We ran r2SCAN+rVV10 on RbPbCuCl4 in P21/m and found that its main component Vzz of the EFG tensor at Rb is -2.47 ×10²¹ V/m², its asymmetry parameter of the electric field gradient at Rb is 0.10, its magnitude of e²qQ/h at the Rb site is 7.99 MHz, its highest pure quadrupole resonance frequency of rubidium is 4.00 MHz, its main component Vzz of the EFG tensor at Pb is 14.4 ×10²¹ V/m² and its asymmetry parameter of the electric field gradient at Pb is 0.46. When PdPtCuIn in F-43m is calculated with r2SCAN, the ε2^inter(0.5 eV) is 63, the ε2^inter(0.75 eV) is 16, the ε2^inter(1 eV) is 7.1, the ε2^inter(1.25 eV) is 7.1, the ε2^inter(1.5 eV) is 12 and the ε2^inter(2 eV) is 11. We ran r2SCAN on Ti4Nb3Bi in P4/mmm and found that its absorption cross section per unit volume of a small sphere in water from 400 to 700 nm is 13 μm²/μm³ and its absorption cross section per unit volume of a small sphere in water from 700 to 1350 nm is 4.0 μm²/μm³. When Ta2Ir2SnGe in Pm is calculated with r2SCAN, the V/N is 19 Å^3/atom. We ran r2SCAN+rVV10 on ordered FeTe0.75Se0.25 in Imm2 and found that its absolute value of the spin moment μS at the Fe site (SOC included) is 3.06 μB. When Ba4Hf3TiO12 in Amm2 is calculated with r2SCAN with spin–orbit coupling, the spin-splitting energy ΔE (VB) is 0.00 meV and the conduction-band spin splitting is 18 meV. When PtGeTe in P213 is calculated with r2SCAN, the bulk modulus K is 121 GPa. We ran r2SCAN with spin–orbit coupling on Rb2KSn2Cl7 in C2/m and found that its spin-splitting energy ΔE (VB) is 0.00 meV, its spin-splitting parameter α of the valence band is 0.00 eV Å, its conduction-band spin splitting is 0.00 meV and its conduction-band spin-splitting coefficient α is 0.00 eV Å. When TlNpO3 in P4/mbm is calculated with r2SCAN, the absolute value of the spin moment μS at the Np site (SOC included) is 1.58 μB and the total spin moment (SOC included) is 1.86 μB per formula unit. When AgZn6Al5 in C2/m is calculated with r2SCAN, the density of electronic states at εF is 0.27 per eV per atom. We ran r2SCAN on Ta2WSi6 in C222 and found that its Ta 5d electron count per atom (filled states) is 4.5, its normalized first moment of the occupied Ta 5d projected density of states about EF is -3.29 eV, its W 5d electron count per atom (filled states) is 5.4, its normalized first moment of the occupied W 5d projected density of states about EF is -3.41 eV, its Si 3p electron count per atom (filled states) is 2.7 and its normalized first moment of the occupied Si 3p projected density of states about EF is -4.94 eV. When BaIrGa2 in Cmcm is calculated with r2SCAN, the V/N is 23 Å^3/atom.